Computed values

* TiOsTe [F-43m]: PBEsol lowest Γ-point phonon frequency excluding acoustic modes (imaginary reported as negative) 191.7 cm-1, ne − no 0.000